- wurtzite ZnSe in P63mc: HSE06 computed maximum gap around the Fermi energy 2.378 eV, computed occupied-unoccupied gap 2.378 eV [experimental value: band gap 2.8 eV (wurtzite, 0 K, direct)]
- calcium titanate-type MgAl2O4, vanadium dopant on a Mg site, substitution level 1/10: HSE06 computed maximum gap around the Fermi energy 3.718 eV, computed occupied-unoccupied gap 3.718 eV, total magnetic moment per cell 3 μ_B, largest single-site spin moment (m_max) 2.353 μ_B